[DFT-PBEsol] MgO [No. 225], substitutional vanadium impurity at the Mg site, q = +1, 2 unpaired spins: vanadium–oxygen distance for the 4 closest oxygen neighbors = 2.03 angstrom, distance from V to each of its 5th through 6th closest O neighbors = 2.09 angstrom